O vacancy in a-InGaZnO4, sample #1, 168 atoms | HSE06 + transition-state theory with r²SCAN prefactors (remark: a learned potential made the glass; not checked against measurements; the highest saddle's energy is only estimated) | log10 of the defect's diffusivity in cm²/s (charge +2, at 100 °C) -22.8 | log10 of the defect's diffusivity in cm²/s (charge +2, at 200 °C) -18.2 | log10 of the defect's diffusivity in cm²/s (charge +2, at 300 °C) -15.3 | log10 of the defect's diffusivity in cm²/s (charge +2, at 400 °C) -13.2